Computed values

- CaMg₂Ag₃ (#123): HSE12 calculated band gap 0.0 eV
- CsK₃S₂ (#115): B1WC calculated smallest direct gap 3.196 eV
- In₅Ga₃As₈ (#160): HSE06 volume 26 Å³/atom
- VTa4 (R-3m): PET-OMAD-S (machine-learned potential) elastic constant C44 31.56 GPa, Poisson's ratio (Hill average) 0.422, longitudinal speed of sound in a polycrystal 3.716 km/s, transverse speed of sound in a polycrystal 1.365 km/s, elastic Debye temperature 180.2 K
- Sr₂Mg₂SiGe (#99), -0.75% axial strain in the [110] direction: r2SCAN lowest optical phonon at the zone centre (negative if imaginary) 96.30 cm⁻¹
- KAlS₂ (#115): GAM (remark: doubtful: the cell is unstable against strain in DFT) elastic constant C11 85.99 GPa, elastic constant C12 3.96 GPa, elastic constant C13 25.02 GPa, elastic constant C33 86.51 GPa, elastic constant C44 -16.76 GPa
- SrCaZnGa (#216): AM05 density of states within about 0.2 eV of the Fermi level 0.651 states/eV per atom
- TaNbRu (#107): HISS calculated band gap 0.0 eV